DFT results

compound; symmetry; case; theory; remark; work function [eV]
Cr6PtRh5; Immm; (001) facet, 11.2 Å slab; LDA; doubtful; 4.75
MoNiRu; P21/m; (010) facet, 4.2 Å slab; r2SCAN; -; 4.75
MoTi5Zn4; P4/mmm; (110) facet, 8.9 Å slab; PBEsol; -; 4.52
As5Cu4U2; I4/mmm; (101) facet, 3.9 Å slab; PBEsol; -; 4.72
AlFeMnV; F-43m; (110) facet, 8.0 Å slab; r2SCAN; doubtful; 4.66
Mo8TaTi3; Immm; (001) facet, 9.5 Å slab; PBEsol; -; 4.24
MgSr5; P-62m; (10-10) facet, 6.1 Å slab; PBEsol; -; 2.65
AlCo2Ni; I-4m2; (100) facet, 5.4 Å slab; HSE06; doubtful; 4.43
CoPt3; P4/mmm; (110) facet, 7.7 Å slab; MS-PBEl; -; 5.25
Al2Ru3Ti; -; film with its surfaces parallel to the (010) planes, ~13 Å slab cut parallel to {110} of the cubic parent structure, with Ge occupying the outermost Al sites; r2SCAN; -; 4.63
CaAu2GaAl; -; (100) film, about 8 Å thick, with Zn for the outermost Al; PBEsol; -; 3.79
Mo5Al3; I4/mcm; (001) surface, 6.6 Å film; PBEsol; -; 4.72